Computed values

Calculations on PbUO4 [Pbcm, No. 57] with HSE06 hybrid DFT yield an atomic volume of 15.3 Å³/atom.